First-principles data

Task: estimate the r2SCAN result for Ir₄Si₅ (P4̄c2, tetragonal).
Answer: cohesive energy with SOC 6.08 eV atom⁻¹

Task: estimate the r2SCAN result for PtRuO₄ (I4₁md, tetragonal).
Answer: cohesive energy with SOC 4.71 eV atom⁻¹

Q: What does r2SCAN give for RbLa₂Ti₂TaO₁₀ (P4mm, tetragonal)?
A: The cohesive energy with SOC is 6.73 eV atom⁻¹.

Q: What does r2SCAN give for Cu2Ta4O11 (C2/c)?
A: The cohesive energy with SOC is 6.66 eV atom⁻¹.